| crystal | space group | system | functional | remark | result |
|---|---|---|---|---|---|
| Nb4W5Mo | P4/mmm, No. 123 | - | SevenNet-l3i5 (machine-learned potential) | - | lowest optical-branch frequency at the BZ center (negative for an imaginary mode) 41.32 cm-1 |
| Au5Zn2Al2 | C2/m, No. 12 | (001)-oriented surface, 15.5 Å film | HSE06 | - | calculated band gap 0.0 eV |
| Ba2SrPbSe4 | P2/m, No. 10 | neutral vacancy on the Ba sublattice (V_Ba) (site 2 of 2), 32-atom cell | r²SCAN | - | avg. 1NN radial relaxation around the defect (+ outward, − inward) 0.072 Å; maximum atomic displacement in the host lattice 0.165 Å |
| Fe5Ga | C2/m | (100) surface, 13.8 Å film | r²SCAN | - | surface energy γ 2.5 J m-2 |
| Pd6AuIn8 | R-3, No. 148 | (10-11)-oriented surface, 12.5 Å film | HSE06 | doubtful: it includes the strain energy of another functional's geometry | surface energy γ 1.1 J m-2 |
| Pt2AgSn4 | R-3m, No. 166 | neutral Ag antisite on the Pt site (Ag_Pt), 28-atom cell | PBEsol | - | avg. 1NN radial relaxation around the defect (+ outward, − inward) 0.052 Å; maximum atomic displacement in the host lattice 0.096 Å |
| YCo2Si2 | I4/mmm | (100) surface, 11.5 Å film | r²SCAN | - | electron work function 4.3 eV |
| Ta2PdSe6 | C2/m | - | r2SCAN+D3(BJ)-ATM | - | mean density of states in a window of roughly ±0.4 eV centred on EF 0.150 states/eV per atom |
| Ba2Pd6CuP | R-3m, No. 166 | (11-20)-oriented surface, 10.2 Å film | PBEsol | - | surface energy γ 1.1 J m-2 |
| WGe2 | I4/mmm, No. 139 | (101)-oriented surface, 12.3 Å film | r²SCAN | - | mean nearest-neighbor separation 2.644 Å; film thickness measured between the outermost atomic centers 11.26 Å; smallest interatomic separation 2.613 Å |
| GaAlSb2 | P-4m2, No. 115 | Ge substitutional on Ga (Ge_Ga) (site 1 of 2), 1 in 6 | r²SCAN | - | length of lattice vector a 4.369 Å; length of lattice vector c 18.50 Å; ⟨d⟩ from the doped site to its 4 NNs 2.727 Å; relative change in volume per atom 0.916 % |
| TiTa2Ru5Al2 | P4/mmm, No. 123 | (110)-oriented surface, 8.7 Å film | rev-vdW-DF2 | doubtful: it includes the strain energy of another functional's geometry | surface energy γ 2.7 J m-2 |
| Pt5In2 | Cccm, No. 66 | (110)-oriented surface, 11.9 Å film | HSE06 | doubtful: it includes the strain energy of another functional's geometry | surface energy γ 1.3 J m-2 |
| SrPb2Ti3O9 | Pm, No. 6 | - | r²SCAN | - | length of lattice vector a 5.695 Å; b-axis lattice constant 3.886 Å; length of lattice vector c 8.817 Å |
| CdHg3Te4 | R3m, No. 160 | (11-20)-oriented surface, 9.2 Å film | HISS | doubtful: the cells may differ in a second way, such as a distortion that only some of them made, so their differences needn't come from the stated change | calculated minimum vertical band gap 1.718 eV |
| SrAg5Se4 | Immm, No. 71 | - | PET-OMat-S (machine-learned potential) | - | VRH shear modulus G 12.69 GPa; Young's modulus (Voigt–Reuss–Hill average) 35.11 GPa; Poisson's ratio (Hill) 0.384; polycrystalline longitudinal sound velocity 3.255 km s⁻¹; aggregate shear-wave velocity VS 1.415 km s⁻¹; θD from elastic constants 163.3 K |
| Mn2CoPtNi2Al2 | P-4m2, No. 115 | neutral vacancy on the Co sublattice (V_Co), 32-atom cell | PBEsol | - | avg. 1NN radial relaxation around the defect (+ outward, − inward) -0.021 Å; maximum atomic displacement in the host lattice 0.080 Å |
| Sr6Pt2Pd | P-31m, No. 162 | (10-11)-oriented surface, 14.1 Å film | LDA | - | electron work function 1.7 eV |
| Ba2UMnO6 | Fm-3m, No. 225 | Ta substitutional on U (Ta_U), 1 in 4 | r²SCAN | doubtful: it includes the strain energy of another functional's geometry | substitutional energy 1.2 eV |
| SrAg3Al2 | Cmcm | - | r²SCAN | - | length of lattice vector a 10.63 Å; b-axis lattice constant 8.840 Å; length of lattice vector c 5.473 Å |
| Y2Ni4AlSi3 | P-4m2, No. 115 | - | r²SCAN | - | mean density of states in a window of roughly ±0.4 eV centred on EF 0.563 states/eV per atom |
| Hf3TiSe8 | R-3m | neutral O interstitial, 24-atom cell, from the pure elements | vdW-DF-cx | doubtful: it includes the strain energy of another functional's geometry | formation energy -1.8 eV |
| Mn3Rh2Se8 | C2/m | - | r²SCAN | not the ground state | length of lattice vector a 12.61 Å; b-axis lattice constant 7.281 Å; length of lattice vector c 6.537 Å; density ρ 5.871 g/cc; mean nearest-neighbor separation 2.505 Å; interaxial angle β in the conventional cell 109.2 deg |
| PdAuAgIn | I-4m2, No. 119 | Cd substitutional on Pd (Cd_Pd), 20% Cd | PBEsol | - | length of lattice vector a 4.224 Å; length of lattice vector c 7.760 Å; ⟨d⟩ from the doped site to its 12 NNs 2.949 Å; relative change in volume per atom 2.240 % |
| Sn3GeSSe7 | Cm, No. 8 | 2D sheet, 1 layer | rVV10 | - | enthalpy of formation -0.2 eV atom⁻¹ |
| Ga3AlN3As | Cm, No. 8 | neutral N antisite on the As site (N_As), 32-atom cell | r²SCAN | - | avg. 1NN radial relaxation around the defect (+ outward, − inward) -0.288 Å; maximum atomic displacement in the host lattice 0.345 Å |
| TiSn2TaSe8 | C2/m | neutral Sn interstitial, 24-atom cell, from the pure elements | rVV10 | - | formation energy 0.7 eV |
| HfNbPtS6 | P3m1, No. 156 | neutral Pt antisite on the Nb site (Pt_Nb), 36-atom cell, from the pure elements | r2SCAN+rVV10 | - | formation energy 3.0 eV |
| GaAlAsSb | Pmm2, No. 25 | (010)-oriented surface, 18.8 Å film | r²SCAN | - | surface energy γ 0.7 J m-2 |
| InAl3P4 | Cm, No. 8 | (010)-oriented surface, 3.9 Å film | HISS | - | calculated minimum vertical band gap 3.403 eV |
| La7YCo3 | P3, No. 143 | neutral vacancy on the La sublattice (V_La) (site 2 of 3), 33-atom cell, from the pure elements | PBEsol | - | formation energy 1.4 eV |
| IrRhAl4 | - | (010)-oriented film, about 7 Å thick (on the ordered crystal's own axes), with Ni for the outermost Al | HSE06 | - | mean density of states in a window of roughly ±0.2 eV centred on EF 0.315 states/eV per atom; spin polarization near the Fermi level 3.58 %; highest spin moment of any atom 0.990 μ_B |